Simulation summary

With rev-vdW-DF2//r²SCAN+rVV10, we obtain for the reaction GeH4(g) → GeH3* + H* (dissociative adsorption) at neighbouring atoms of two dimers in one row (bare Si and bare Si) on adsorbate-free Si(001)-(2×1) (cell cross-section 2.36 nm² parallel to the surface) (remark: not checked against measurements) an energy of adsorption before reaction, with negative values for bound states of -0.40 eV and a reaction energy for the lowest-energy site found, from separated reactants to product of -1.86 eV. With rev-vdW-DF2//r²SCAN+rVV10, we obtain for the reaction Si3H8(g) → SiH(SiH3)2* + H* (dissociative adsorption; SiH(SiH3)2 goes to the Ge atom and H to the Si atom) at the two atoms of one dimer (bare Si and bare Ge) on otherwise H-covered Si(001)-2×1 (2.36 nm² cell) (remark: not checked against measurements) an energy of adsorption before reaction, with negative values for bound states of -0.60 eV and a reaction energy from separated reactants to product of -2.15 eV. With r²SCAN+rVV10, we obtain for the reaction O-BCl2* + NH3 → O-BCl(NH2)* + HCl (co-reactant's ligand exchange; following O-H* + BCl3 → O-BCl2* + HCl; the grafted B is bonded to one O of the surface) on low-cristobalite SiO₂(101) with 4.9 single silanol groups per square nanometre (cell cross-section 1.63 nm² parallel to the surface) (remark: not checked against measurements) an energy of adsorption before reaction, with negative values for bound states of -1.57 eV and an overall reaction energy at the best site found, separated reactants to separated products of -0.46 eV. Calculations on the reaction Ge-H* + Hf(NMe2)4 → Ge-Hf(NMe2)3* + HNMe2 (ligand exchange on a hydrogen-ended surface) on Ge(100)-(2×1):H, one H per surface dimer atom (cell cross-section 1.28 nm² parallel to the surface) with HSE06-D3(BJ)//r²SCAN+rVV10 (remark: not checked against measurements) yield an energy of adsorption before reaction, with negative values for bound states of -0.84 eV, a ΔE_rxn from the separated reactants to the separated products of -0.76 eV, a ΔE_rxn from the separated reactants to the adsorbed products, prior to desorption of -1.09 eV and an energy needed to release the adsorbed product into the gas phase of 0.33 eV. With ωB97M-V//r²SCAN+rVV10 with a CCSD(T) cluster correction, we obtain for the reaction NH2(g) + H* → NH3(g) (abstraction by a radical) at a surface C atom at a step's edge on H-covered 4H-SiC(0001) with bilayer steps (2.62 nm² cell) (remark: not checked against measurements) an energy of adsorption before reaction, with negative values for bound states of -0.23 eV, a ΔE_rxn from the separated reactants to the separated products of -0.29 eV, a ΔE_rxn from the separated reactants to the adsorbed products, prior to desorption of -0.55 eV and an energy needed to release the adsorbed product into the gas phase of 0.26 eV. With RPBE//r²SCAN+rVV10, we obtain for the etch step (*N)2SiF2 + H2O(g) → (*N)SiF2(OH) + *NH (H2O breaking the Si-N back bond; once the site has reacted with 1 HF; the site also has a dative bond to *NH) on a-Si₃N₄ surface model with 4.3 NH₂ sites and 4.3 NH sites per nm² (at the Si that starts bonded to F at 1.64, F at 1.68, N at 1.86, N at 1.96 and N at 1.97 Å, whose 1.96 Å bond breaks, 1.16 nm² cell) (remark: not checked against measurements; one patch of a glass that a learned potential made; one site of one small amorphous model; the surface is metastable, as it has a lower form) an energy change on adsorption of the intact reactant (negative if bound) of -0.22 eV. With ωB97M-V//r²SCAN+rVV10, we obtain for the reaction O-H* + Mo(NtBu)2(NMe2)2 → O-Mo(NtBu)2(NMe2)* + HNMe2 (first ligand exchange) on hydroxylated monoclinic HfO₂(1̄11) surface with terminal and bridging OH densities of 2.3 and 2.3 nm⁻², respectively (cell cross-section 1.31 nm² parallel to the surface) (remark: not checked against measurements) an energy of adsorption before reaction, with negative values for bound states of -2.45 eV, a ΔE_rxn from the separated reactants to the separated products of -1.56 eV, an overall reaction energy at the best site found, separated reactants to separated products of -2.83 eV, a ΔE_rxn from the separated reactants to the adsorbed products, prior to desorption of -2.62 eV and an energy needed to release the adsorbed product into the gas phase of 1.05 eV. With r²SCAN+rVV10, we obtain for the etch step SOCl2(g) → Cl (on 3 Mo) + SOCl (near the surface, with no covalent bond to it) (SOCl2 breaking its S-Cl bond) on monolayer MoS2, with one top S in 16 missing (computational cell spanning 1.40 nm² in the surface plane) (remark: not checked against measurements) an energy change on adsorption of the intact reactant (negative if bound) of -0.41 eV.